First-principles data

CrAlB₃ in Cm, substitutional Ge impurity at the B site (Ge_{B}) (site 2 of 3), sublattice concentration 1/18
functional: PW91
density of states within about 0.4 eV of the Fermi level: 0.262 states/eV per atom

ordered W₀.₅Mo₀.₅P₁.₅As₀.₅ in Cm, neutral W vacancy (V_{W}), cell size N_atoms = 36
functional: PBE
density of states within about 0.4 eV of the Fermi level: 0.345 states/eV per atom

SrCu₄As₂ in R-3m, substitutional Si impurity at the As site (Si_{As}), x_Si = 25%
functional: rev-vdW-DF2
density of states within about 0.4 eV of the Fermi level: 0.270 states/eV per atom

Ta₂W₃CN₄ in P-6m2
functional: PBEsol
density of states within about 0.4 eV of the Fermi level: 0.394 states/eV per atom

θ-CuGa₂, substitutional Al impurity at the Ga site (Al_{Ga}), x_Al = 25%
functional: PBEsol
density of states within about 0.4 eV of the Fermi level: 0.255 states/eV per atom

TiGeSi in P2/c
functional: LDA
density of states within about 0.4 eV of the Fermi level: 0.371 states/eV per atom

ScTaSe₂Te₂ in P3m1, substitutional Bi impurity at the Te site (Bi_{Te}) (next to 3 Ta), x_Bi = 25%
functional: PW91
density of states within about 0.4 eV of the Fermi level: 0.525 states/eV per atom

Fe3NiAs8 in P2/m
functional: AM05
density of states within about 0.4 eV of the Fermi level: 0.379 states/eV per atom
spin polarisation near the Fermi level: 15.70 %
largest spin moment on one atom: 0.484 μB

rock-salt aluminum arsenide
functional: vdW-DF-cx
remark: doubtful
density of states within about 0.4 eV of the Fermi level: 0.316 states/eV per atom

Hf5NbC2N4 in P-3m1, Zr substituting for Hf (site 1 of 3), 20% Zr
functional: LDA
density of states within about 0.4 eV of the Fermi level: 0.294 states/eV per atom

Hf2ZrTi2N5 in C2/m, neutral Hf-on-Ti antisite, 30-atom cell
functional: AM05
density of states within about 0.4 eV of the Fermi level: 0.372 states/eV per atom

Hf₃Ge₂ in P4/mbm
functional: RPBE
density of states within about 0.4 eV of the Fermi level: 0.631 states/eV per atom

La2Pd3PtGa3Al3 in P3m1
functional: PBE
density of states within about 0.4 eV of the Fermi level: 0.419 states/eV per atom

WGeSi in C2/m, Al substituting for Si, 1 in 12
functional: r2SCAN
density of states within about 0.4 eV of the Fermi level: 0.164 states/eV per atom

SnPtSSe₃ in P3m1
functional: r2SCAN
density of states within about 0.4 eV of the Fermi level: 0.133 states/eV per atom

Ti₅C₂N₃ in R-3m
functional: PBEsol
density of states within about 0.4 eV of the Fermi level: 0.324 states/eV per atom

TiWAl₆ in P4/mmm
functional: LDA
density of states within about 0.4 eV of the Fermi level: 0.365 states/eV per atom

HfCoNiSi₂ in I-4m2, substitutional Au impurity at the Co site (Au_{Co}), x_Au = 20%
functional: PBEsol
density of states within about 0.4 eV of the Fermi level: 0.605 states/eV per atom
spin polarisation near the Fermi level: -3.55 %
largest spin moment on one atom: 0.344 μB

Ti2CN in R-3m, neutral H interstitial, 28-atom cell
functional: PBE
density of states within about 0.4 eV of the Fermi level: 0.322 states/eV per atom

Be₄ReGa in F-43m, substitutional Li impurity at the Ga site (Li_{Ga}), sublattice concentration 1/8
functional: PBE
density of states within about 0.4 eV of the Fermi level: 0.463 states/eV per atom

NbSSe, substitutional P impurity at the Se site (P_{Se}) in a sheet, sublattice concentration 1/12
functional: PBE
remark: doubtful: the average over energy may be far from the value at the Fermi level itself, and can even change the other way
density of states within about 0.4 eV of the Fermi level: 0.663 states/eV per atom

Ru2Co5Ge2Si2 in P3m1, Al substituting for Co (next to 3 Co, 4 Ge, 3 Ru and 1 Si), 20% Al
functional: LDA
density of states within about 0.4 eV of the Fermi level: 0.878 states/eV per atom
spin polarisation near the Fermi level: -25.14 %
net spin moment of the cell: 2.215 μB
largest spin moment on one atom: 1.113 μB

Nb₂WVO₈ in P2/m, substitutional F impurity at the O site (F_{O}) (next to 1 Nb and 2 V), x_F = 6.25%
functional: PBE
remark: doubtful: the cells may differ in a second way, such as a distortion that only some of them made, so their differences needn't come from the stated change
density of states within about 0.4 eV of the Fermi level: 0.404 states/eV per atom
net spin moment of the cell: 0.003 μB
largest spin moment on one atom: 0.001 μB

ordered W₀.₅Mo₀.₅ in Ama2
functional: PBE
density of states within about 0.4 eV of the Fermi level: 0.532 states/eV per atom

Si2CGe in Pmm2
functional: PBE
density of states within about 0.4 eV of the Fermi level: 0.128 states/eV per atom

L12 TaCo₃ in Pm-3m, substitutional Sc impurity at the Ta site (Sc_{Ta}), sublattice concentration 1/8
functional: r2SCAN
density of states within about 0.4 eV of the Fermi level: 0.891 states/eV per atom

Mg₁₆ScAl₁₂ in I-43m, substitutional Ag impurity at the Mg site (Ag_{Mg}) (16-fold site), sublattice concentration 1/16
functional: PBEsol
density of states within about 0.4 eV of the Fermi level: 0.382 states/eV per atom

Hf₃Ru₃BiP₂ in P-6
functional: LDA
density of states within about 0.4 eV of the Fermi level: 0.475 states/eV per atom

RuIr₃O₈ in Cmmm, substitutional F impurity at the O site (F_{O}) (site 1 of 3), x_F = 12.5%
functional: r2SCAN
density of states within about 0.4 eV of the Fermi level: 0.451 states/eV per atom

Hf2TiIrSi4 in Pm
functional: LDA
density of states within about 0.4 eV of the Fermi level: 0.478 states/eV per atom

WN in P63mc, (10-10) surface, 5.0 Å film
functional: PBE
remark: doubtful
density of states within about 0.4 eV of the Fermi level: 0.766 states/eV per atom

AuInTe₂ in R3m, substitutional Cd impurity at the Au site (Cd_{Au}), sublattice concentration 1/7
functional: PBEsol
density of states within about 0.4 eV of the Fermi level: 0.242 states/eV per atom